Task: estimate the hybrid DFT (HSE06) result for an argon interstitial in Al3GaP4 (space group P-43m) (ordered alloy) (remark: the carriers may be the host's own; a lower state may be missing; this method missed its lab check).
Answer: (+2/0) CTL above the VBM 0.75 eV and (+2/0) CTL below the CBM 1.56 eV

Task: estimate the r2SCAN+rVV10+SOC result for an adatom of Ca on free-standing monolayer 2H-WS2 (remark: a shallow level, mostly set by the cell's size; depends on the cell's size; such values missed their lab check).
Answer: (+1/0) CTL above the VBM 1.24 eV, (+1/0) CTL below the CBM 0.47 eV and defect level ε(+1/0) with respect to the vacuum level -4.48 eV